La7Cu3 [P6_3mc] / DFT (r2SCAN) / V/N: 30.3 Å³ per atom
Nd3CuGeS7 [P6_3] / DFT (r2SCAN) / average volume of neodymium atoms by Bader partitioning: 18.8 Å3 / average volume of copper atoms by Bader partitioning: 13.1 Å3 / average volume of germanium atoms by Bader partitioning: 11.9 Å3 / average volume of sulfur atoms by Bader partitioning: 26.0 Å3
K2MnInBr6 [P-1] / r²SCAN+U+rVV10 / mean net atomic charge of K from Bader analysis: 0.85 e / mean net atomic charge of Mn from Bader analysis: 1.34 e / mean net atomic charge of In from Bader analysis: 1.13 e / mean net atomic charge of Br from Bader analysis: -0.70 e
Y6ScAl2 [C2/m] / DFT (r2SCAN) / average volume of yttrium atoms by Bader partitioning: 26.6 Å3 / average volume of scandium atoms by Bader partitioning: 17.4 Å3 / average volume of aluminum atoms by Bader partitioning: 36.8 Å3